Calculated properties

1. lutetium-doped wurtzite Ga0.75Sc0.25N (16.7% of cation sites), stress-free, one quasi-random Ga28Sc12Lu8N48 cell: r2SCAN meta-GGA (remark: not checked against measurements) a 3.374 Å, c-axis length 5.210 Å
2. C-type dysprosium sesquioxide, interstitial Zn: HSE06 hybrid DFT minimum Zn–O interatomic distance in charge state +2 1.90 Å, minimum Zn–O interatomic distance in charge state 0 1.94 Å, minimum Zn–O interatomic distance in charge state -1 2.04 Å, minimum Zn–O interatomic distance in charge state -2 2.06 Å